First-principles data

Task: estimate the r²SCAN result for monoclinic Bi2 Pd5 Se2 (C2/m).
Answer: formation energy -0.25 eV/atom

Q: What does r2SCAN+rVV10 give for tetragonal Cs4 Np1 O5 (I4)?
A: The energy above hull is 49 meV/atom, the cohesive energy is 4.55 eV/atom, the density is 6.09 g/cm³ and the formation energy with spin-orbit coupling is -2.349 eV/atom.

Q: What does r²SCAN give for Ta5Cr4Ru (P4/mmm)?
A: The colour CIELAB (L*) is 78, the colour CIELAB (a*) is 0.00, the colour CIELAB (b*) is -1 and the colour CIELAB (C*) is 1.

Task: estimate the r²SCAN result for LaMo2B6 (Immm).
Answer: colour CIELAB (L*) 76, colour CIELAB (a*) 0.00, colour CIELAB (b*) 6 and colour CIELAB (C*) 6

Task: estimate the r²SCAN result for ZnBeGe2N4 (I-4).
Answer: bulk modulus 197 GPa

Q: What does r²SCAN give for monoclinic N6 Sc3 Y1 Zr2 (C2/m)?
A: The states at the Fermi level per eV per atom of its element (Y 4d) is 0.19, the states at the Fermi level per eV per atom of its element (Sc 3d) is 0.27, the states at the Fermi level per eV per atom of its element (Zr 4d) is 0.44 and the states at the Fermi level per eV per atom of its element (N 2p) is 0.070.

Q: What does r²SCAN give for monoclinic Al2 Y3 Zn4 (C2/m)?
A: The bulk modulus is 76 GPa.

Q: What does r²SCAN give for hexagonal Mg1 Ni1 Y1 (P-62m)?
A: The nearest neighbours (Mg–Ni) is 2.63 Å and the nearest neighbours (Y–Ni) is 2.94 Å.

Task: estimate the r2SCAN+rVV10 shifted to the HSE06 gap result for Rb2OsCl6 (I4/mmm).
Answer: refractive index at 589 nm (across c) 1.98 and refractive index at 589 nm (along c) 2.12

Task: estimate the r²SCAN result for Mg8Au2In (Imm2).
Answer: plasma frequency 5.59 eV, rms Fermi velocity 8.87 ×10⁵ m/s, resistivity times mean free path 14.8 ×10⁻¹⁶ Ω m², lowest plasma frequency 5.31 eV, highest plasma frequency 5.96 eV and resistivity times mean free path along best axis 13.2 ×10⁻¹⁶ Ω m²

Q: What does r2SCAN shifted to the HSE06 gap give for rhombohedral C3 N6 Sr1 Th1 (R3)?
A: The refractive index at 589 nm (across c) is 1.69 and the refractive index at 589 nm (along c) is 2.22.

Task: estimate the r2SCAN+rVV10 result for rhombohedral Cl4 H1 K5 (R-3m).
Answer: energy above hull 8 meV/atom, cohesive energy 3.10 eV/atom and density 1.95 g/cm³

Task: estimate the r2SCAN+rVV10 result for orthorhombic La4 S1 Sb1 Se2 (Imma).
Answer: mean interband ε2 from 800 to 2500 nm 9.2

Task: estimate the r²SCAN result for monoclinic Cr5 Se8 Sn1 (Cm).
Answer: magnetisation 0.61 T and spin polarisation at Fermi level 100 %

Q: What does r2SCAN+rVV10 give for SrSb2F12 (C2)?
A: The quadrupole coupling size (Sb) is 66.7 MHz and the highest NQR line (Sb) is 19.8 MHz.

Task: estimate the r²SCAN result for rhombohedral I6 K2 O18 Zr1 (R-3).
Answer: gap slope with pressure -69.6 meV/GPa, computed gap slope with log volume 1.87 eV, computed least direct gap slope with log volume 0.79 eV and hydrostatic bulk modulus 26.9 GPa

Task: estimate the r²SCAN result for trigonal As2 Mg2 Sr1 (P-3m1).
Answer: r2SCAN gap without the coupling 1.73 eV

Task: estimate the r²SCAN result for tetragonal Ag5 Ba1 La4 (P4/mmm).
Answer: mean Bader charge (Ba) 1.10 e, mean Bader charge (La) 1.33 e and mean Bader charge (Ag) -1.29 e

Q: What does r²SCAN give for RbTcF5 (C2/c)?
A: The formation energy is -2.69 eV/atom.

Task: estimate the r²SCAN result for orthorhombic Sn2 V1 Zr8 (Immm).
Answer: electrons per atom (filled shells, Zr 4d) 3.1, band centre from the Fermi level (filled shells, Zr 4d) -1.45 eV, electrons per atom (filled shells, V 3d) 3.9, band centre from the Fermi level (filled shells, V 3d) -1.46 eV, electrons per atom (filled shells, Sn 5s) 1.3 and band centre from the Fermi level (filled shells, Sn 5s) -8.06 eV

Task: estimate the HSE result for KNa4BiO5 (C2/m).
Answer: computed least direct gap 2.47 eV, computed band gap with spin-orbit coupling 2.35 eV and computed least direct gap with spin-orbit coupling 2.49 eV

Q: What does r²SCAN give for Y3Ga4Ge2 (P-62m)?
A: The states at the Fermi level per eV per atom of its element (Y 4d) is 0.67, the states at the Fermi level per eV per atom of its element (Ga 4s) is 0.061, the states at the Fermi level per eV per atom of its element (Ga 4p) is 0.17, the states at the Fermi level per eV per atom of its element (Ge 4s) is 0.017 and the states at the Fermi level per eV per atom of its element (Ge 4p) is 0.14.

Q: What does r²SCAN give for beta1-NiZn (P4/mmm)?
A: The electrons per atom (filled shells, Ni 3d) is 9.1, the band centre from the Fermi level (filled shells, Ni 3d) is -1.85 eV, the electrons per atom (filled shells, Zn 3d) is 10 and the band centre from the Fermi level (filled shells, Zn 3d) is -7.47 eV.

Task: estimate the r²SCAN result for orthorhombic Mg1 Nb1 Ti1 (Cmme).
Answer: mean Bader charge (Mg) 0.63 e, mean Bader charge (Ti) -0.23 e and mean Bader charge (Nb) -0.40 e

Task: estimate the r2SCAN+rVV10 result for triclinic Cl8 Li2 Rb1 Ru1 (P-1).
Answer: electron mass (along [1−11]) 24 m_e

Q: What does r²SCAN give for hexagonal B6 Cr2 Sc1 (P6/mmm)?
A: The electrons per atom (filled shells, Sc 3d) is 2.0, the band centre from the Fermi level (filled shells, Sc 3d) is -3.85 eV, the electrons per atom (filled shells, Cr 3d) is 5.0, the band centre from the Fermi level (filled shells, Cr 3d) is -2.58 eV, the electrons per atom (filled shells, B 2p) is 2.6 and the band centre from the Fermi level (filled shells, B 2p) is -5.21 eV.

Task: estimate the r2SCAN+U result for monoclinic K3 Ni1 O6 Pd2 (C2/m).
Answer: field gradient Vzz (Ni) -2.34 ×10²¹ V/m², field gradient's asymmetry (Ni) 0.06, quadrupole coupling size (Ni) 9.16 MHz and highest NQR line (Ni) 4.58 MHz

Task: estimate the r²SCAN result for triclinic Ag1 Cu6 La4 S10 (P-1).
Answer: field gradient Vzz (Ag) 3.70 ×10²¹ V/m² and field gradient's asymmetry (Ag) 0.98

Task: estimate the r2SCAN shifted to the HSE06 gap result for SrRhF5 (C2/c).
Answer: refractive index at 589 nm (along b) 1.56, refractive index at 589 nm (perpendicular to the bc plane) 1.58 and refractive index at 589 nm (along c) 1.71

Task: estimate the r²SCAN result for Bi3ScCr2O12 (C2/c).
Answer: bulk modulus 71 GPa

Q: What does r2SCAN+rVV10 give for triclinic C9H14F6N3P (P-1)?
A: The field gradient Vzz (P) is 0.14 ×10²¹ V/m² and the field gradient's asymmetry (P) is 0.61.

Task: estimate the r²SCAN result for tetragonal Ag1 Al5 Co4 (P4/mmm).
Answer: formation energy -0.43 eV/atom